Within r2SCAN with hybrid band edges, the GaN–a-Ti0.8Lu0.2O1.9 interface (remark: a learned potential made the glass; this method failed a lab check: barrier for electrons) is found to have a conduction band offset (CBO, Ti0.8Lu0.2O1.9 minus GaN) of 0.843 eV. Holes in ordered GeTe0.25Se0.75 in Pmn21 was studied in r2SCAN + spin-orbit coupling (remark: The undoped crystal's own electrons and holes change the coefficient by 10 μV/K or more up to 10¹⁸ per cm³ at 600 K and up to 10¹⁹ at 900 K, and the second set's often at heavier doping and lower temperature too. Those values hang on the gap, and on giving electrons and holes the same relaxation time. r2SCAN usually makes a gap too narrow. HSE06 gives these bands a gap of 0.81 eV), where its maximum S²σ/τ at 900 K equals 110 ×10¹⁰ W/(m K² s). Within r2SCAN shifted to the HSE06 gap, Cs2KZrF6 in R-3 is found to have an energy at which direct absorption first reaches 10 per micrometre of 4.37 eV. Within r2SCAN with HSE06 band edges, a W antisite on the In site (W_In) in In6WO12 in R-3 (remark: further charges may be stable) is found to have a ΔE_b (classical, nonradiative hole capture, q = +2) of 1.22 eV. Within HSE06, H at an interstitial site (H_i) in Sc4C3 in I-43d is found to have a charge-state transition level (1+/1-) referenced to the VBM of 0.43 eV and a charge-state transition level (1+/1-) under the CBM of 0.58 eV. V3Ir2Pt in Imma was studied in r²SCAN, where its main component V_zz of the EFG tensor at Pt equals 6.22 ×10²¹ V/m² and its η_Q(Pt) equals 0.03. PdSn4 on Ge(111) was studied in r²SCAN, where its interface energy equals 0.46 J/m2. BaPd3Ga2 in P6/mmm was studied in r²SCAN, where its visible light transmittance of a 10 nm film equals 35 %. Within r2SCAN + spin-orbit coupling, MgMn2Au8 in C2/m is found to have an orbital moment μ_L of Mn for b-axis magnetisation of -0.003 μ_B and an orbital moment μ_L of Mn with magnetisation parallel to [1 0 −4] of -0.006 μ_B. amorphous Ga24Sb12Se64 was studied in r²SCAN, where its static k value equals 16.741. Ba2AuAs2 in C2/m was studied in r2SCAN+rVV10, where its main component V_zz of the EFG tensor at Au equals 45.0 ×10²¹ V/m², its η_Q(Au) equals 0.31, its modulus of the gold nuclear quadrupole coupling e²Qq/h equals 595 MHz and its highest Au NQR frequency equals 302 MHz. Within r²SCAN, HfZr2Pt in P4/mmm is found to have a main component V_zz of the EFG tensor at Pt of -21.4 ×10²¹ V/m² and a η_Q(Pt) of 0.00. Within HSE06 + spin-orbit coupling, In0.25Al0.75As0.375P0.625/Al0.5Ga0.5As on In0.5625Al0.4375P(001) is found to have an electron barrier from In0.25Al0.75As0.375P0.625 into Al0.5Ga0.5As of 0.293 eV. Within r2SCAN + spin-orbit coupling, MnInAlF6 in P312 is found to have a magnetocrystalline anisotropy coefficient of -0.013 MJ/m³ and a magnetocrystalline anisotropy energy of -0.012 meV per magnetic atom. Within r2SCAN+rVV10 shifted to the HSE06 gap, HgRuF5 in C2/c is found to have an optical absorption coefficient for vertical transitions at a wavelength of 589 nm of 16 per μm. Y on Ba's site in rock-salt BaO in Fm-3m (in the growth that favours it most) was studied in r2SCAN with HSE06 band edges (remark: further charges may be stable), where its formation energy E_f of the defect with charge +1 for a Fermi level at the top of the valence band equals -2.74 eV and its formation energy E_f of the defect with charge 0 for a Fermi level at the top of the valence band equals 0.58 eV. Within r²SCAN, Nb4Ru4Ir in I4/mmm is found to have a main component V_zz of the EFG tensor at Ir of -8.22 ×10²¹ V/m², a η_Q(Ir) of 0.00, a modulus of the iridium nuclear quadrupole coupling e²Qq/h of 162 MHz and a highest Ir NQR frequency of 81.1 MHz. Within r²SCAN, Au-197 Moessbauer spectrometry of Sc4AuC2S in P-6m2 is found to have a quadrupolar splitting for Au of 0.39 mm/s, a main component V_zz of the EFG tensor at Au of 3.64 ×10²¹ V/m² and a η_Q(Au) of 0.00. Within r2SCAN+rVV10, TlBr(100)/Cu3TaS4(100) is found to have a work of separation of 0.35 J/m2 and an interface dipole Δ of -1.72 eV. NiInGaF6 in P312 was studied in r2SCAN+U, where its Ni c-axis RMS displacement at 298 K equals 0.135 Å, its rms thermal displacement of Ni atoms normal to the c axis at 298 K equals 0.100 Å, its In c-axis RMS displacement at 298 K equals 0.179 Å, its rms thermal displacement of In atoms normal to the c axis at 298 K equals 0.175 Å, its Ga c-axis RMS displacement at 298 K equals 0.131 Å and its rms thermal displacement of Ga atoms normal to the c axis at 298 K equals 0.099 Å. Within HSE06 + spin-orbit coupling, LaCuMg2S4 in Cmcm is found to have an undoped a-axis Seebeck coefficient at 900 K of -565 μV K⁻¹, a Seebeck coefficient along b at zero doping and T = 900 K of -530 μV K⁻¹ and a Seebeck coefficient S_c of the undoped material at 900 K of -336 μV K⁻¹. Holes in Ba2Mg2As3 in C2/m was studied in r2SCAN + spin-orbit coupling (remark: The undoped crystal's own electrons and holes change the coefficient by 10 μV/K or more up to 10¹⁸ per cm³ at 600 K and up to 10¹⁹ at 900 K, and the second set's often at heavier doping and lower temperature too. Those values hang on the gap, and on giving electrons and holes the same relaxation time. r2SCAN usually makes a gap too narrow), where its thermopower S with 1e+21 carriers/cm³ at 300 K equals 2 μV K⁻¹. Ir-193 Moessbauer spectrometry of Ca3La2Ir2 in C2/m was studied in r²SCAN, where its quadrupolar splitting for Ir equals -3.42 mm/s, its main component V_zz of the EFG tensor at Ir equals -21.6 ×10²¹ V/m² and its η_Q(Ir) equals 0.40. V2CrFe in P4/mmm was studied in r²SCAN, where its quadratic spin-wave dispersion coefficient equals 9320 meV Å² and its exchange stiffness equals 38 pJ/m. Tb at the Ba position (Tb_Ba) in Ba3MgNb2O9 in P-3m1 (1a site, fractional coordinates 0, 0, 0, growth limit where the defect forms most readily) was studied in r2SCAN with HSE06 band edges (remark: further charges may be stable), where its formation energy E_f of the defect with charge 0 for a Fermi level at the top of the valence band equals 1.55 eV. NiCu3 in Cmmm was studied in r2SCAN + spin-orbit coupling, where its magnetocrystalline anisotropy coefficient equals 0.011 MJ/m³ and its magnetocrystalline anisotropy energy equals 0.0030 meV per magnetic atom. Within r²SCAN, Ir-193 Moessbauer spectrometry of LaInIrO6 in P-31c is found to have a quadrupolar splitting for Ir of 0.17 mm/s, a main component V_zz of the EFG tensor at Ir of 0.94 ×10²¹ V/m² and a η_Q(Ir) of 1. La4PdGa3 in Pmm2 was studied in r²SCAN, where its D(E_F) equals 0.68 per eV per atom and its band value of the electronic specific heat coefficient equals 12.80 mJ/(mol K²). Within r²SCAN, Fr3BiF7 in Cm is found to have an enthalpy of formation of -2.63 eV per atom. Ni4PdPt4 in I4/mmm was studied in r2SCAN + spin-orbit coupling, where its Ni orbital moment for magnetization along the c axis equals 0.031 μ_B, its Pd orbital moment for magnetization along the c axis equals 0.000 μ_B, its Pt orbital moment for magnetization along the c axis equals 0.118 μ_B, its orbital moment of Ni for a-axis magnetisation equals 0.024 μ_B, its orbital moment of Pd for a-axis magnetisation equals 0.026 μ_B and its orbital moment of Pt for a-axis magnetisation equals 0.110 μ_B. Within r²SCAN, BaOs(PO4)2 in C2/m is found to have a main component V_zz of the EFG tensor at Os of -39.7 ×10²¹ V/m² and a η_Q(Os) of 0.38. K4Ru2H7P4O18 in P21/c was studied in HSE06, where its computed E_g (direct) equals 1.96 eV.